| Crystal | Symmetry | Functional | Remark | Formation enthalpy [eV/atom] |
|---|---|---|---|---|
| Ru2SiP | P4/mmm | HSE | doubtful: it includes the strain energy of another functional's geometry | -0.5 |
| Al2TeS | R3m | GGA-PBEsol | - | -0.3 |
| CuSbSn | P4/nmm | HSE | doubtful: it includes the strain energy of another functional's geometry | 0.1 |
| AgIn2Ga | Cm | optB88-vdW | doubtful: it includes the strain energy of another functional's geometry | 0.1 |
| Sc4N2O3 | C2/m | r²SCAN | - | -2.9 |
| YSi2TaS8 | I-4m2 | MACE-MPA-0 (machine-learned potential) | - | -0.9 |
| Ti3NbW2Al2 | I4mm | optB88-vdW | doubtful: it includes the strain energy of another functional's geometry | -0.3 |
| TaCuPtPd | I-4m2 | SevenNet-0 (machine-learned potential) | - | -0.4 |
| Hg2SiSeS3 | P1 | LDA | doubtful: it includes the strain energy of another functional's geometry | -0.4 |
| Sn4S2SeTe | Cm | optB86b-vdW | doubtful: it includes the strain energy of another functional's geometry | -0.5 |
| RbLi2Sb | R-3m | HSE | doubtful: it includes the strain energy of another functional's geometry | -0.6 |
| CaLa2Cu | P4mm | r²SCAN | - | 0.0 |
| TiIrCu | Cmcm | AM05 | doubtful: it includes the strain energy of another functional's geometry | -0.5 |
| In2B2PAs3 | Cm | r²SCAN | - | 0.1 |
| Y3Cu | P4/mmm | HSE | doubtful: it includes the strain energy of another functional's geometry | -0.1 |
| Zr3PdZn2 | P4/mmm | r²SCAN | - | -0.4 |
| Sc6InAlN8 | R3m | PET-OMat-S+D3(BJ) (machine-learned potential) | - | -1.7 |
| Li2AgIrCl6 | P-3m1 | SCAN | doubtful: it includes the strain energy of another functional's geometry | -1.1 |
| Ag2AcLaSe4 | P2/m | r²SCAN | - | -1.4 |
| YSc6AlN8 | Cmmm | r²SCAN | - | -2.0 |
| Ti2VB2 | P4/mbm | PET-MAD-S 1.6 (machine-learned potential) | - | -0.7 |
| HfZrS3Te | P3m1 | r²SCAN | doubtful: it includes the strain energy of another functional's geometry | -1.6 |
| YRuZnSi2 | I-4m2 | r²SCAN | - | -0.7 |
| Sn4SSe7 | P3m1 | r²SCAN | doubtful: it includes the strain energy of another functional's geometry | -0.4 |